1. β-CsBiS2 (space group P21/c), neutral Cs vacancy, 32-atom cell: DD-PBE0 calculated widest gap near the Fermi level 1.564 eV, calculated gap between filled and empty levels 0.719 eV, net spin moment of the cell 1 μB, largest spin moment on one atom 0.165 μB [observed: undoped CsBiS2 (β, CsSbS2 type, P21/c): band gap 1.43 eV]
2. HfAu2Al (space group P63/mmc), (10-10) surface, 3.8 Å film: r2SCAN+SOC work function 4.1 eV
3. Fe$_{4}$PtNi$_{3}$ (space group P4/mmm): PBEsol density of states within about 0.4 eV of the Fermi level 0.845 states/eV per atom, spin polarisation near the Fermi level -24.22 %, largest spin moment on one atom 2.687 μB
4. Au$_{2}$ZnGa$_{2}$ (space group P-3m1), (0001) facet, thickness t = 15.8 Å: TASK density of states within about 0.2 eV of the Fermi level 0.281 states/eV per atom